Calculated properties

We ran r²SCAN on an O atom (bonded to 1 In, 1 Ga and 1 Zn; 3.22 Å from the defect) at an O vacancy holding one H (charge +1; as H on metal; the missing O was bonded to 2 In and 2 Zn; nearest metals Zn at 1.8 Å, Zn at 2.0 Å, In at 2.3 Å, In at 2.6 Å and Ga at 3.4 Å) in amorphous mixed oxide of indium, gallium and zinc in the atomic proportions 2:1:1 (remark: such values missed their lab check; a learned potential made the glass) and found that its electric quadrupole coupling constant C_Q of the O-17 nucleus is 4.46 MHz and its EFG tensor asymmetry is 0.55.

We ran r²SCAN on an O atom (bonded to 1 In, 1 Ga and 2 Zn; 3.75 Å from the defect) at an O vacancy (charge +2; the missing O was bonded to 1 In, 2 Ga and 1 Zn; nearest metals Ga at 1.9 Å, Ga at 2.2 Å, Zn at 2.3 Å, In at 2.7 Å and Ga at 3.0 Å) in amorphous mixed oxide of indium, gallium and zinc in the atomic proportions 2:3:1 (remark: such values missed their lab check; a learned potential made the glass; the sign means little, as η is near 1) and found that its electric quadrupole coupling constant C_Q of the O-17 nucleus is 2.65 MHz and its EFG tensor asymmetry is 0.98.

When an O atom (bonded to 1 Ga and 3 Zn; 2.97 Å from the defect) at an O vacancy (charge +2; the missing O was bonded to 1 In, 1 Ga and 1 Zn; nearest metals In at 2.3 Å, Zn at 2.4 Å, Ga at 2.7 Å, Zn at 2.9 Å and Zn at 3.5 Å) in reduced-density amorphous InGaZnO4 (ρ = 4.75 g cm⁻³) is calculated with LAK on r2SCAN geometries (remark: such values missed their lab check; a learned potential made the glass; includes a lasting rearrangement of the glass), the electric quadrupole coupling constant C_Q of the O-17 nucleus is -1.63 MHz.

When an O atom (bonded to 2 In and 1 Ga; 3.99 Å from the defect) at an O vacancy holding one H (charge -1; as H on metal; the missing O was bonded to 1 In and 2 Ga; nearest metals Ga at 1.4 Å, In at 1.9 Å, Ga at 2.1 Å, In at 3.4 Å and Ga at 3.5 Å) in amorphous mixed oxide of indium, gallium and zinc in the atomic proportions 1:4:1 is calculated with HSE06 on r2SCAN geometries (remark: such values missed their lab check; a learned potential made the glass; metals trap two of the electrons, and in HSE06 such forms are almost never as stable as charge +1), the electric quadrupole coupling constant C_Q of the O-17 nucleus is 4.80 MHz.

When an O atom (bonded to 4 In at 2.11 to 2.27 Å) in In-Zn-O in the amorphous phase (In:Zn at. ratio 1:2) (quenched, defect-free, sample ID 2) is calculated with r2SCAN with semicore states (remark: such values missed their lab check; a learned potential made the glass), the electric quadrupole coupling constant C_Q of the O-17 nucleus is 2.32 MHz.

We ran HSE06 on r2SCAN geometries on an O atom (bonded to 2 Ga and 1 Zn; 2.13 Å from the defect) at an O vacancy holding two H (charge +2; as one H on metal and a hydroxyl; the missing O was bonded to 2 Ga and 2 Zn; nearest metals Ga at 1.8 Å, Zn at 2.6 Å, Zn at 2.9 Å, Ga at 3.0 Å and Zn at 3.1 Å) in Ga-Zn-O in the amorphous phase (Ga:Zn at. ratio 1:1) (remark: such values missed their lab check; a learned potential made the glass) and found that its electric quadrupole coupling constant C_Q of the O-17 nucleus is 4.22 MHz.

When an O atom (bonded to 1 In and 3 Zn; 3.09 Å from the defect) at interstitial H (charge +1; as a hydroxyl; nearest metals Ga at 2.3 Å, Zn at 2.4 Å, Ga at 2.7 Å, Zn at 2.9 Å and Ga at 3.6 Å) in amorphous mixed oxide of indium, gallium and zinc in the atomic proportions 1:1:2 is calculated with LAK on r2SCAN geometries (remark: such values missed their lab check; a learned potential made the glass), the electric quadrupole coupling constant C_Q of the O-17 nucleus is 0.66 MHz.

We ran LAK on r2SCAN geometries on an O atom (bonded to 3 In; 3.55 Å from the defect) at an O vacancy (charge 0; the missing O was bonded to 3 In; nearest metals In at 1.5 Å, In at 1.9 Å, In at 2.9 Å, In at 3.5 Å and In at 3.7 Å) in amorphous mixed oxide of indium, gallium and zinc in the atomic proportions 4:1:1 (remark: such values missed their lab check; a learned potential made the glass; the structure isn't a minimum in HSE06) and found that its electric quadrupole coupling constant C_Q of the O-17 nucleus is 4.14 MHz.

When an O atom (neighbours Zn at 2.02 Å (which has 4 O), Zn at 2.04 Å (5 O), In at 2.09 Å (5 O), In at 2.25 Å (6 O); 3.93 Å from the defect) at interstitial H (charge -1; as H on metal; nearest metals In at 1.8 Å, Ga at 2.3 Å, Ga at 2.7 Å, Zn at 2.8 Å and Zn at 3.0 Å) in amorphous In-Ga-Zn oxide (In:Ga:Zn = 4:2:3) is calculated with LAK on r2SCAN geometries (remark: such values missed their lab check; a learned potential made the glass; usually not the lowest form at this charge), the electric quadrupole coupling constant C_Q of the O-17 nucleus is -3.25 MHz and the EFG tensor asymmetry is 0.47.

When an O atom (bonded to 2 In and 2 Zn; to 2 In and 1 Zn without the defect; 3.08 Å from the defect) at interstitial H (charge +1; as a hydroxyl; nearest metals Zn at 2.6 Å, In at 2.8 Å, Zn at 2.8 Å, In at 2.9 Å and Ga at 3.0 Å) in amorphous mixed oxide of indium, gallium and zinc in the atomic proportions 5:1:3 is calculated with HSE06 on r2SCAN geometries (remark: such values missed their lab check; a learned potential made the glass; includes a lasting rearrangement of the glass), the electric quadrupole coupling constant C_Q of the O-17 nucleus is -3.48 MHz.

We ran r²SCAN on an O atom (bonded to 3 In; 3.85 Å from the defect) at interstitial H (charge -1; as H on metal; nearest metals Zn at 1.6 Å, In at 2.0 Å, In at 3.3 Å, Ga at 3.4 Å and In at 3.6 Å) in amorphous In-Ga-Zn oxide (In:Ga:Zn = 2:2:1) (remark: such values missed their lab check; a learned potential made the glass; usually not the lowest form at this charge; includes a lasting rearrangement of the glass) and found that its electric quadrupole coupling constant C_Q of the O-17 nucleus is 4.48 MHz and its EFG tensor asymmetry is 0.04.

When an O atom (bonded to 2 Ga and 1 Zn at 1.85 to 2.01 Å) in Ga-Zn-O in the amorphous phase (Ga:Zn at. ratio 1:2) (quenched, defect-free, sample ID 2) is calculated with LAK on r2SCAN geometries (remark: such values missed their lab check; a learned potential made the glass), the electric quadrupole coupling constant C_Q of the O-17 nucleus is 4.63 MHz.